Simulation summary

crystal  space group  functional  energy of formation [eV/atom]  measured
AgCuF5  Cmcm, No. 63  r²SCAN+rVV10  -1.5  -
AgZnGa6  C2/m, No. 12  r2SCAN meta-GGA  0.1  -
Ag7In2Ga2  C2/m, No. 12  r2SCAN meta-GGA  0.0  -
Ba24Sr5  Cm, No. 8  r2SCAN meta-GGA  0.0  -
Pd2Cu3Zn4  C2/m, No. 12  r2SCAN meta-GGA  -0.3  -
ScCr2Ga4  I4/mmm, No. 139  r2SCAN meta-GGA  -0.3  -
RuRh3Ga4  P4/mmm, No. 123  r2SCAN meta-GGA  -0.7  -
Na3Li2ReO6  C2/m  r2SCAN meta-GGA  -2.0  -
Na4SnO4  P-1, No. 2  r2SCAN meta-GGA  -1.7  -
Ba3MnPu2O9  P321, No. 150  r²SCAN+U  -3.1  -
Sc2Ni3Cu4  Fmmm, No. 69  r2SCAN meta-GGA  -0.3  -
Hg2TaF6  Cmmm, No. 65  r²SCAN+rVV10  -2.7  -
Cu3Ag  C2/m, No. 12  r2SCAN meta-GGA  0.1  -
Zr2Zn  Cmcm, No. 63  r2SCAN meta-GGA  -0.2  -
CsKRuF6  Cm  r2SCAN meta-GGA  -2.6  -
CoS  C2/m, No. 12  r²SCAN+rVV10  -0.3  CoS (P63/mmc): formation enthalpy = -80.8 kJ/mol (298 K)